Ba(ClO3)2·H2O (space group No. 15) by DFT-r2SCAN -> field gradient Vzz (Ba) -5.36 ×10²¹ V/m², field gradient's asymmetry (Ba) 0.77, quadrupole coupling size (Ba) 30.6 MHz, highest NQR line (Ba) 16.7 MHz, field gradient Vzz (H) 4.00 ×10²¹ V/m², field gradient's asymmetry (H) 0.13
Chevrel-type Mo6CdSe8 by DFT-r2SCAN -> field gradient Vzz (Cd) -17.5 ×10²¹ V/m², field gradient's asymmetry (Cd) 0.00, field gradient Vzz (Mo) 2.01 ×10²¹ V/m², field gradient's asymmetry (Mo) 0.60, quadrupole coupling size (Mo) 1.07 MHz, highest NQR line (Mo) 0.303 MHz